Calculated properties

α-AlF<sub>3</sub>(01-12) at its fivefold-coordinated site, ligand transfer F* + AlCl(CH3)2 → Cl* + AlF(CH3)2, which hands Cl to a top Al atom (originally bonded to 5 F), 1.92 nm² cell
functional: rev-vdW-DF2//r2SCAN+rVV10
remark: not checked against measurements; the ligand ends on another atom
ΔE<sub>r</sub> from the lowest-energy bound state found to the separated products: 2.55 eV

H elimination from adsorbed CH<sub>3</sub>OH to adsorbed CH<sub>2</sub>OH on Si-terminated ZrSi<sub>2</sub>(021) (lattice axes c < a < b)
functional: r2SCAN+rVV10//rev-vdW-DF2
remark: not checked against measurements
ΔE<sub>r</sub> (each adsorbed species calculated separately): -0.84 eV

organosilicate glass (SiCOH) with CH3/Si = 1 (Si<sub>22</sub>C<sub>22</sub>O<sub>33</sub>H<sub>66</sub> model), reaction Si-CH3 + CH3OH → Si-OCH3 + CH4 of one molecule with one Si-CH3 bond, at one 1.85 Å bond picked for a low product, with the attacked Si bonded to 3 O and 1 C, and the leaving C to 3 H and 1 Si at angles of 111°, 111° and 112° to the bond
functional: r2SCAN on r2SCAN+rVV10 geometries
remark: the same calculation in r2SCAN+rVV10 missed its lab check on reaction energies; the glass is a bond-switching model
E<sub>products</sub> − E<sub>reactants</sub> (free molecule and empty glass as reactants, byproduct removed to the gas phase): -1.32 eV

dissociation of adsorbed Rh(hfac) into an adsorbed Rh adatom and adsorbed hfac on Rh(100), hfac: hexafluoroacetylacetonate
functional: optB88-vdW//rev-vdW-DF2
remark: this method puts whole depositions too far uphill; a bond is so stretched that an adsorbate may be little more than its pieces
ΔE<sub>r</sub> (each adsorbed species calculated separately): -0.07 eV

elementary step Al(N(CH<sub>3</sub>)<sub>2</sub>)3F* → Al(N(CH<sub>3</sub>)<sub>2</sub>)2F* + N(CH<sub>3</sub>)<sub>2</sub>* over the Al–Ru-terminated (110) surface of RuAl
functional: rev-vdW-DF2
remark: this method puts whole depositions too far uphill
ΔE<sub>r</sub> (each adsorbed species calculated separately): -0.43 eV

CC(O)CHC(CF)O* → CC(O)CHC(C)O* + F* step on the (001) face of Al/Cu-terminated η2-CuAl, indexed with b < c < a
functional: rev-vdW-DF2
remark: not checked against measurements; the surface itself rearranges
ΔE<sub>r</sub> (each adsorbed species calculated separately): -2.13 eV

Si<sub>40</sub>O<sub>40</sub>N<sub>18</sub>C<sub>10</sub>H<sub>14</sub> model of amorphous SiOCN with 11 at.% hydrogen, reaction Si-C + HCl → Si-Cl + H-C of one molecule with one Si-C bond, at one 1.98 Å bond picked for a low product, with the attacked Si bonded to 2 O, 1 N and 1 C, and the leaving C to 2 H and 2 Si at angles of 97°, 109° and 140° to the bond
functional: PBE0-D3(BJ) on r2SCAN+rVV10 geometries
remark: the same calculation in r2SCAN+rVV10 missed its lab check on reaction energies; the glass is a bond-switching model
reaction energy relative to the gas-phase molecule and the pristine glass (negative = exothermic): -2.92 eV

Si<sub>0.5</sub>Ge<sub>0.5</sub>(100)-p(2×2) buckled-dimer surface, no adsorbates, etch step F2(g) → F (on 1 Ge) + F (on 1 Si) (F2 breaking its F-F bond), 1.22 nm² cell
functional: r2SCAN+rVV10
remark: not checked against measurements; one random arrangement of the alloy
reaction energy from separated reactants to product: -8.33 eV

the reaction Ru(cymene)(chd)* → Ru(chd)* + cymene* on Ru(10-11), chd: 1,3-cyclohexadiene, cymene: p-cymene
functional: optB88-vdW//rev-vdW-DF2
remark: this method puts whole depositions too far uphill; an adsorbate's ring lies on the surface, and has nearly left its metal
ΔE<sub>r</sub> (each adsorbed species calculated separately): -3.39 eV

elementary step CH<sub>2</sub>CCH<sub>2</sub>* → CH<sub>2</sub>CCH* + H* at the Hf/N-terminated (100) surface of HfN
functional: RPBE//rev-vdW-DF2
remark: not checked against measurements
ΔE<sub>r</sub> (each adsorbed species calculated separately): 0.09 eV

CH<sub>3</sub> ligand loss from adsorbed Al(Me-amd)(CH<sub>3</sub>) on Cu(111), giving adsorbed Al(Me-amd) and adsorbed CH<sub>3</sub>, Me-amd: N,N'-dimethylacetamidinate
functional: r2SCAN+rVV10//rev-vdW-DF2
remark: this method puts whole depositions too far uphill
ΔE<sub>r</sub> (each adsorbed species calculated separately): 0.52 eV

reaction Al(CH3)* → Al* + CH3* on Al/Rh-terminated RhAl(110) precovered with 4.0 Cl per nm², 1.01 nm² cell
functional: optB88-vdW//rev-vdW-DF2
remark: this method puts whole depositions too far uphill; the layer rearranges into a higher form than its reference, and a lower one may exist; an adsorbed state may be short-lived
ΔE<sub>r</sub> (each adsorbed species calculated separately): 1.47 eV

clean bixbyite-type Y<sub>2</sub>O<sub>3</sub>(111), etch step *OH + *OH → *O + H2O(g) (H2O forming from OH and a neighbouring OH; once the site has reacted with 2 HBr), 1.94 nm² cell
functional: rev-vdW-DF2//r2SCAN+rVV10
remark: not checked against measurements; the initial surface may have a lower form
reaction energy to separated products: 3.28 eV
ΔE<sub>rxn</sub> to the adsorbed (pre-desorption) products: 1.98 eV

the reaction CH3OH* + Cl* → CH3O* + HCl* on Mo(110) precovered with 8.9 Cl per nm², 1.12 nm² cell
functional: optB88-vdW//rev-vdW-DF2
remark: not checked against measurements; the layer rearranges into a higher form than its reference, and a lower one may exist
ΔE<sub>r</sub> (each adsorbed species calculated separately): -0.21 eV

elementary step Al(C<sub>2</sub>H<sub>5</sub>)F<sub>2</sub>* → AlF<sub>2</sub>* + C<sub>2</sub>H<sub>5</sub>* on the Al-terminated D0₂₃-ZrAl<sub>3</sub>(110) slab
functional: r2SCAN+rVV10//rev-vdW-DF2
remark: this method puts whole depositions too far uphill
ΔE<sub>r</sub> (each adsorbed species calculated separately): 0.56 eV

a-Si<sub>2</sub>N<sub>2</sub>O slab carrying 1.7 NH<sub>2</sub>, 3.4 OH and 3.4 NH per nm² of surface, etch step (*NH)(*O)SiF2 + HF(g) + NH3(g) → (*NH)SiF3 + *OH + NH3(g) (HF breaking the Si-O back bond, with NH3 as the proton's relay; once the site has reacted with 1 HF), at the Si that starts bonded to F at 1.58, F at 1.60, O at 1.62 and N at 1.68 Å, whose 1.62 Å bond breaks, 1.18 nm² cell
functional: r2SCAN+rVV10
remark: not checked against measurements; its edge-sharing tetrahedra may be unusually reactive; one patch of a glass that a learned potential made; one site of one small amorphous model; the surface is metastable, as it has a lower form
net energy change from isolated reactants to isolated products: -0.47 eV
energy change on forming the adsorbed products from the separated reactants: -0.77 eV

SiHBr<sub>3</sub>* dissociation to SiHBr<sub>2</sub>* and Br* on C54-phase TiSi<sub>2</sub>(131) with mixed Si/Ti termination (indexed with a < b < c)
functional: rev-vdW-DF2
remark: not checked against measurements
ΔE<sub>r</sub> (each adsorbed species calculated separately): -2.34 eV

CH<sub>2</sub>C* dissociation into CH<sub>2</sub>* and C* on Ir(100)
functional: rev-vdW-DF2
remark: not checked against measurements
ΔE<sub>r</sub> (each adsorbed species calculated separately): -0.11 eV

OH-terminated SiO<sub>2</sub>(101) (α-cristobalite, single silanols, 4.9 OH nm⁻²), etch step (*NH)Si(CH3)3 + HCl(g) → *NH2 + SiCl(CH3)3(g) (HCl breaking the last Si-N back bond), 1.63 nm² cell
functional: HSE06-D3(BJ)//r2SCAN+rVV10 with a ωB97M-V cluster correction
remark: not checked against measurements
net energy change from isolated reactants to isolated products: -0.22 eV
energy change on forming the adsorbed products from the separated reactants: -0.71 eV
desorption energy of the gas-phase product: 0.49 eV

In<sub>2</sub>O<sub>3</sub> in non-crystalline form, reaction In-O + HCl → In-Cl + H-O of one molecule with one In-O bond, at one 2.21 Å bond picked for a low transition state, with the attacked In bonded to 5 O, and the leaving O to 4 In at angles of 91°, 97° and 155° to the bond
functional: r2SCAN+rVV10
remark: this method missed its lab check on reaction energies; a learned potential made the glass; other bonds change too; the search is unsure in glasses with a metal; the molecule falls apart with no barrier; includes a lasting rearrangement of the glass
reaction energy relative to the gas-phase molecule and the pristine glass (negative = exothermic): -0.15 eV

the reaction CH3C(CH2)N* → CH3CN* + CH2* on Si-terminated CoSi2(111) precovered with 16.1 Si per nm², 1.12 nm² cell
functional: optB88-vdW//rev-vdW-DF2
remark: not checked against measurements
ΔE<sub>r</sub> (each adsorbed species calculated separately): 1.37 eV

Ge(111), with one Br on each top Ge atom, etch step (*Ge)2GeBr2 + H2O(g) → (*Ge)GeBr2(OH) + *GeH (H2O breaking the Ge-Ge back bond; once the site has reacted with 1 Br2), 1.25 nm² cell
functional: RPBE//r2SCAN+rVV10
remark: not checked against measurements; an adsorbed atom starts beneath the surface; includes the strain of a crowded layer; other bonds change too
reaction energy from the separated reactants to the product: -3.37 eV

the reaction CH2NH* → CHNH* + H* on Al-terminated NiAl(100)
functional: optB88-vdW//rev-vdW-DF2
remark: not checked against measurements
ΔE<sub>r</sub> (each adsorbed species calculated separately): -0.30 eV

the reaction CH2CHCHCH* → CHCHCHCH* + H* on Al-terminated Ni2Al3(10-11)
functional: r2SCAN+rVV10//rev-vdW-DF2
remark: not checked against measurements
ΔE<sub>r</sub> (each adsorbed species calculated separately): 0.34 eV